r²SCAN run on Ni2TcNb5B6 (Cm, no. 8) finished: line resistivity at 8 nm linewidth and 300 K (square cross-section, r2SCAN with any spin-orbit coupling correction) = 68.5 uOhm cm, Drude momentum relaxation time of electrons at 300 K in r2SCAN, with any spin-orbit coupling correction included = 11.9 fs, phonon-limited resistivity at 77 K from the Ziman formula (r2SCAN, including any spin-orbit correction) = 4.45 uOhm cm, plasma frequency (r2SCAN, with any SOC correction) = 2.70 eV, phonon-limited (1/ρ)(dρ/dT) at T = 300 K = 0.437 % per K, r2SCAN electrical resistivity anisotropy ratio (max/min, including any SOC correction) = 1.32
r²SCAN run on YSc4O (Cmcm) finished: line resistivity at 8 nm linewidth and 300 K (square cross-section, r2SCAN with any spin-orbit coupling correction) = 85.9 uOhm cm, Drude momentum relaxation time of electrons at 300 K in r2SCAN, with any spin-orbit coupling correction included = 8.5 fs, phonon-limited resistivity at 77 K from the Ziman formula (r2SCAN, including any spin-orbit correction) = 18.01 uOhm cm, plasma frequency (r2SCAN, with any SOC correction) = 2.25 eV, relative increase in electron-phonon resistivity with temperature at 300 K in r²SCAN (spin-orbit correction included, if any) = 0.364 % per K, ρ_max/ρ_min over crystal directions = 2.11
r²SCAN run on GaSc4Ge3O4 (P-4m2, no. 115), spin-orbit: if heavy finished: line resistivity at 8 nm linewidth and 300 K (square cross-section, r2SCAN with any spin-orbit coupling correction) = 20.8 uOhm cm
r²SCAN run on BeTiGe (P63/mmc, no. 194), spin-orbit: if heavy finished: line resistivity at 8 nm linewidth and 300 K (square cross-section, r2SCAN with any spin-orbit coupling correction) = 45.2 uOhm cm
r²SCAN run on Al7Ag2 (P-31m, no. 162) finished: line resistivity at 8 nm linewidth and 300 K (square cross-section, r2SCAN with any spin-orbit coupling correction) = 12.9 uOhm cm, Drude momentum relaxation time of electrons at 300 K in r2SCAN, with any spin-orbit coupling correction included = 10.6 fs, phonon-limited resistivity at 77 K from the Ziman formula (r2SCAN, including any spin-orbit correction) = 0.83 uOhm cm, plasma frequency (r2SCAN, with any SOC correction) = 8.32 eV, relative increase in electron-phonon resistivity with temperature at 300 K in r²SCAN (spin-orbit correction included, if any) = 0.384 % per K, r2SCAN electrical resistivity anisotropy ratio (max/min, including any SOC correction) = 1.04
r²SCAN run on nickeline (NiAs) (P63/mmc), spin-orbit: if heavy finished: line resistivity at 8 nm linewidth and 300 K (square cross-section, r2SCAN with any spin-orbit coupling correction) = 25.9 uOhm cm
r²SCAN run on Ni2ZnAl (Fm-3m), spin-orbit: if heavy finished: line resistivity at 8 nm linewidth and 300 K (square cross-section, r2SCAN with any spin-orbit coupling correction) = 15.8 uOhm cm
r²SCAN run on YSr2N2 (P-3m1, no. 164), spin-orbit: if heavy finished: line resistivity at 8 nm linewidth and 300 K (square cross-section, r2SCAN with any spin-orbit coupling correction) = 25.8 uOhm cm
r²SCAN run on ZnAg2Li (Fm-3m, no. 225), spin-orbit: if heavy finished: line resistivity at 8 nm linewidth and 300 K (square cross-section, r2SCAN with any spin-orbit coupling correction) = 15.6 uOhm cm
r²SCAN run on Zr2B2N (R-3m, no. 166), spin-orbit: if heavy finished: line resistivity at 8 nm linewidth and 300 K (square cross-section, r2SCAN with any spin-orbit coupling correction) = 28.7 uOhm cm
r²SCAN run on AlSc3N (Pm-3m, no. 221) finished: line resistivity at 8 nm linewidth and 300 K (square cross-section, r2SCAN with any spin-orbit coupling correction) = 55.0 uOhm cm, Drude momentum relaxation time of electrons at 300 K in r2SCAN, with any spin-orbit coupling correction included = 22.6 fs, phonon-limited resistivity at 77 K from the Ziman formula (r2SCAN, including any spin-orbit correction) = 1.73 uOhm cm, plasma frequency (r2SCAN, with any SOC correction) = 3.10 eV, relative increase in electron-phonon resistivity with temperature at 300 K in r²SCAN (spin-orbit correction included, if any) = 0.418 % per K, r2SCAN electrical resistivity anisotropy ratio (max/min, including any SOC correction) = 1.00
r²SCAN run on Y4AsSe3 (P63/mmc, no. 194), spin-orbit: if heavy finished: line resistivity at 8 nm linewidth and 300 K (square cross-section, r2SCAN with any spin-orbit coupling correction) = 42.6 uOhm cm
r²SCAN run on InMg2N (P-3m1, no. 164), spin-orbit: if heavy finished: line resistivity at 8 nm linewidth and 300 K (square cross-section, r2SCAN with any spin-orbit coupling correction) = 28.8 uOhm cm
r²SCAN run on zirconium sulfocarbide MAX phase finished: line resistivity at 8 nm linewidth and 300 K (square cross-section, r2SCAN with any spin-orbit coupling correction) = 37.5 uOhm cm, Drude momentum relaxation time of electrons at 300 K in r2SCAN, with any spin-orbit coupling correction included = 28.5 fs, phonon-limited resistivity at 77 K from the Ziman formula (r2SCAN, including any spin-orbit correction) = 1.32 uOhm cm, plasma frequency (r2SCAN, with any SOC correction) = 3.27 eV, relative increase in electron-phonon resistivity with temperature at 300 K in r²SCAN (spin-orbit correction included, if any) = 0.435 % per K, r2SCAN electrical resistivity anisotropy ratio (max/min, including any SOC correction) = 2.02
r²SCAN run on Y2N (R-3m, no. 166) finished: line resistivity at 8 nm linewidth and 300 K (square cross-section, r2SCAN with any spin-orbit coupling correction) = 47.5 uOhm cm, Drude scattering time τ at 300 K = 9.1 fs, phonon-limited resistivity at 77 K from the Ziman formula (r2SCAN, including any spin-orbit correction) = 5.28 uOhm cm, Drude plasma frequency calculated with r2SCAN = 3.43 eV, relative increase in electron-phonon resistivity with temperature at 300 K in r²SCAN (spin-orbit correction included, if any) = 0.393 % per K, r2SCAN electrical resistivity anisotropy ratio (max/min, including any SOC correction) = 3.52
r²SCAN run on RhBaSiH (P4/nmm, no. 129), spin-orbit: if heavy finished: line resistivity at 8 nm linewidth and 300 K (square cross-section, r2SCAN with any spin-orbit coupling correction) = 95.1 uOhm cm
r²SCAN run on GaNi2As (Pmn21, no. 31), spin-orbit: if heavy finished: line resistivity at 8 nm linewidth and 300 K (square cross-section, r2SCAN with any spin-orbit coupling correction) = 24.3 uOhm cm
r²SCAN run on Be3CuPd5 (I4mm, no. 107), spin-orbit: if heavy finished: line resistivity at 8 nm linewidth and 300 K (square cross-section, r2SCAN with any spin-orbit coupling correction) = 18.4 uOhm cm
r²SCAN run on K3O (P63/mcm, no. 193), spin-orbit: if heavy finished: line resistivity at 8 nm linewidth and 300 K (square cross-section, r2SCAN with any spin-orbit coupling correction) = 59.4 uOhm cm
r²SCAN run on CuAl2 (copper dialuminide) (Cmce, no. 64) finished: line resistivity at 8 nm linewidth and 300 K (square cross-section, r2SCAN with any spin-orbit coupling correction) = 22.9 uOhm cm, Drude momentum relaxation time of electrons at 300 K in r2SCAN, with any spin-orbit coupling correction included = 10.5 fs, phonon-limited resistivity at 77 K from the Ziman formula (r2SCAN, including any spin-orbit correction) = 1.90 uOhm cm, plasma frequency (r2SCAN, with any SOC correction) = 6.61 eV, relative increase in electron-phonon resistivity with temperature at 300 K in r²SCAN (spin-orbit correction included, if any) = 0.358 % per K, r2SCAN electrical resistivity anisotropy ratio (max/min, including any SOC correction) = 1.94
r²SCAN run on NbTi2B6 (R-3m, no. 166) finished: line resistivity at 8 nm linewidth and 300 K (square cross-section, r2SCAN with any spin-orbit coupling correction) = 17.7 uOhm cm, Drude momentum relaxation time of electrons at 300 K in r2SCAN, with any spin-orbit coupling correction included = 22.5 fs, ρph(77 K) from Ziman's resistivity formula = 0.21 uOhm cm, plasma frequency (r2SCAN, with any SOC correction) = 6.14 eV, relative increase in electron-phonon resistivity with temperature at 300 K in r²SCAN (spin-orbit correction included, if any) = 0.521 % per K, r2SCAN electrical resistivity anisotropy ratio (max/min, including any SOC correction) = 1.05
r²SCAN run on TiSiS (P4/nmm, no. 129), spin-orbit: if heavy finished: line resistivity at 8 nm linewidth and 300 K (square cross-section, r2SCAN with any spin-orbit coupling correction) = 53.2 uOhm cm
r²SCAN run on Co5Si9P (R3m), spin-orbit: if heavy finished: line resistivity at 8 nm linewidth and 300 K (square cross-section, r2SCAN with any spin-orbit coupling correction) = 22.4 uOhm cm
r²SCAN run on AlNiSi (F-43m, no. 216), spin-orbit: if heavy finished: line resistivity at 8 nm linewidth and 300 K (square cross-section, r2SCAN with any spin-orbit coupling correction) = 15.6 uOhm cm
r²SCAN run on Mg3B5C (P-6m2), spin-orbit: if heavy finished: line resistivity at 8 nm linewidth and 300 K (square cross-section, r2SCAN with any spin-orbit coupling correction) = 15.5 uOhm cm
r²SCAN run on V3PN (Cmcm), spin-orbit: if heavy finished: line resistivity at 8 nm linewidth and 300 K (square cross-section, r2SCAN with any spin-orbit coupling correction) = 61.1 uOhm cm
r²SCAN run on Sc4MgN4 (I4/mmm, no. 139), spin-orbit: if heavy finished: line resistivity at 8 nm linewidth and 300 K (square cross-section, r2SCAN with any spin-orbit coupling correction) = 99.3 uOhm cm
r²SCAN run on AlZr4N3 (P63/mmc), spin-orbit: if heavy finished: line resistivity at 8 nm linewidth and 300 K (square cross-section, r2SCAN with any spin-orbit coupling correction) = 79.4 uOhm cm
r²SCAN run on Zr2BeB3 (P-6m2), spin-orbit: if heavy finished: line resistivity at 8 nm linewidth and 300 K (square cross-section, r2SCAN with any spin-orbit coupling correction) = 20.8 uOhm cm
r²SCAN run on AlSc4B6 (Cmmm, no. 65), spin-orbit: if heavy finished: line resistivity at 8 nm linewidth and 300 K (square cross-section, r2SCAN with any spin-orbit coupling correction) = 22.6 uOhm cm
r²SCAN run on Sc2B2Se (P-6m2), spin-orbit: if heavy finished: line resistivity at 8 nm linewidth and 300 K (square cross-section, r2SCAN with any spin-orbit coupling correction) = 24.5 uOhm cm
r²SCAN run on Zr2GaN (P63/mmc), spin-orbit: if heavy finished: line resistivity at 8 nm linewidth and 300 K (square cross-section, r2SCAN with any spin-orbit coupling correction) = 44.1 uOhm cm